{"formula": "a-SiCN:H with 39 at.% H (modeled as Si₃₆N₂₂C₂₈H₅₄)", "case": "reaction Si-N + HBr → Si-Br + H-N of one molecule with one Si-N bond, at one 1.76 Å bond picked for a low transition state, with the attacked Si bonded to 1 H, 1 N and 2 C, and the leaving N to 3 Si at angles of 112° and 128° to the bond", "xc": "r2SCAN+rVV10", "remark": "the glass is a bond-switching model; the molecule is no longer intact at the start", "ZPE(pre-reaction complex) − ZPE(free molecule) − ZPE(empty glass) [eV]": 0.14}
{"formula": "Si", "sg": "Fd-3m", "case": "Ti on Si's site at the extrinsic stacking fault on (111), charge 0, relative to its site in the bulk", "xc": "PBEsol on rescaled r2SCAN geometries (VASP)", "remark": "not checked against measurements", "relative energy of the site with local cubic stacking at a distance of 1.2 Å from the middle of the fault [eV]": -0.027, "relative energy of the site with local hexagonal stacking at a distance of 2.0 Å from the middle of the fault [eV]": -0.007, "relative energy of the site with local cubic stacking at a distance of 5.1 Å from the middle of the fault [eV]": -0.029}
{"formula": "gas-phase ion-pair formation e⁻ + SiH3(vinyl) → SiH3⁻ + C2H3⁺ + e⁻", "xc": "PBE0-D3(BJ)//ωB97X-D3(BJ)", "remark": "not checked against measurements", "thermochemical threshold E_th(0 K) [eV]": 11.32}
{"formula": "low-density amorphous InGaZnO₄ (4.75 g/cm³)", "case": "O atom (bonded to 3 In at 2.12 to 2.38 Å), defect-free, quenched sample 3", "xc": "r2SCAN with semicore states", "remark": "such values missed their lab check; a learned potential made the glass", "¹⁷O quadrupole coupling constant (C_Q) [MHz]": 5.67}
{"formula": "orthorhombic Co₂MoB₄", "sg": "Immm", "case": "r2SCAN structure, axes a < b < c", "xc": "LAK", "Sharvin conductance per unit area through the (111) plane [×10¹⁵ S/m²]": 0.573}
{"formula": "HF-mediated hydrolysis of the Si–Br bond on halogen-etched silicon in aqueous media (cluster model: Si(SiH₃)₃–Br)", "case": "3 further explicit waters, etchant at 1 mol/L, associative path", "xc": "ωB97M-V/SMD//B3LYP-D4", "remark": "this method missed its lab check; rough, as its top isn't a saddle", "ΔG‡(25 °C, largest rise from reactants or any earlier minimum, incl. off-path) [kJ/mol]": 49.1, "log10 of the reaction rate per bond in 1/s from the Eyring equation at 25 °C with 1 M etchant": 4.2, "log10 of the bimolecular Eyring rate constant per bond (L mol⁻¹ s⁻¹, 25 °C, dilute limit)": 6.0}
{"formula": "[Cu(CH₃S)(H₂O)₂] dissolved in water", "case": "distorted T-shaped, singlet, ligand bound by 1 thiol S; ligand, in any protonation state: methanethiolate", "xc": "ωB97M-V/SMD//B3LYP-D4 with no outer waters", "Wiberg bond order from Cu to the ligand's thiol S": 0.45, "lowest Cu–H2O bond order (Wiberg)": 0.05, "max. WBI(Cu–OH2)": 0.14}
{"formula": "Si0.5Ge0.5(100)-(2×1), with one H on each dimer atom", "case": "band of the bend of SiH bonded to three Ge (one mode per cell), 1.2 nm² cell", "xc": "PBEsol", "remark": "not checked against measurements; one random arrangement of the alloy; rough, from few k-points", "per-cell infrared absorption intensity summed over x and y in the surface plane [km/mol]": 680}